| Formula | Symmetry | System | Functional | Remark | Result |
|---|---|---|---|---|---|
| H-terminated Si(111) (initially one H per surface Si) with 0.9 H atoms per nm² replaced by Cl | - | recoil ejection of SiCl from the surface, SiCl recoiling as a unit along the outward normal, bound to the surface by 3 Si–Si bonds, its Si initially 2.09 Å below the uppermost atom, 1.15 nm² supercell at 0 K | r2SCAN | - | mean length of its Si-Si bonds to the surface (before the kick) 2.35 Å; Si-Cl bond length within the group (before the kick) 2.09 Å; Q_Bader(group) before recoil -0.29 e |
| an O vacancy in a stack of amorphous SiO2 between Mo(110) electrodes with 1.8 more O per nm² | - | 9.2 Å from the electrode's outer plane at interface 1, in the amorphous SiO2, at a site bonded to 2 Si, 8.9×10¹³ per cm² | r2SCAN | one site in one model | charge state at the electrode Fermi level 0.00 e; Bader electron transfer from the defect to the electrode -0.01; minimum Si-Si distance across the vacant site 2.69 Å |
| monoclinic Ni5Ge3 | C2/c, #15 | r2SCAN-relaxed structure, c < b < a | LAK + Boltzmann transport with a constant relaxation time | the same calculation in r2SCAN missed its lab check on Hall coefficients for a constant mean free path | ordinary R_H at 295 K (low-field limit, directional average, negative if electron-like) 0.767 ×10⁻¹⁰ m³/C |
| gas-phase dissociative attachment (e + Mo(NH2)2 → NH2⁻ + Mo(NH2)) | - | - | B2GP-PLYP-D3(BJ)//ωB97X-D3(BJ) | not checked against measurements; a structure keeps a stray imaginary mode | thermodynamic threshold energy at 0 K 3.02 eV |
| solid HfSn(OtBu)6 | - | molecular solid, space group P3, 3 formula units in the primitive cell | rev-vdW-DF2 | this method missed its lab check on differences between like compounds; this functional's sublimation energies depend on the pseudopotentials | static sublimation energy without vibrational contributions 138.7 kJ/mol; sublimation enthalpy at 298 K from the static energy with a −2RT correction 133.8 kJ/mol; energy cost of breaking up the lattice into free molecules without geometry relaxation 146.4 kJ/mol; ΔE_relax (isolated molecule, crystal geometry → optimized geometry) -7.7 kJ/mol |
| diffusion of the pair of substitutional Fe and a vacancy on Ti sites in bulk rock-salt TiN | - | - | RPBE | not checked against measurements | migration energy (E_m) 2.78 eV |
| wurtzite-type GaN with zinc substituted on 12.5% and titanium on 12.5% of the cation sites | - | no applied stress, one SQS realization with cell contents Ga36Zn6Ti6N48 | r2SCAN | not checked against measurements | static dielectric constant perpendicular to c at fixed strain 11.02; static dielectric constant along c at fixed strain 12.99 |
| HCO* → CO* + H* on the Ni/Si-terminated NiSi(010) surface (lattice parameters b < a < c) | - | - | RPBE//rev-vdW-DF2 | - | activation barrier relative to the adsorbed reactant 1.24 eV |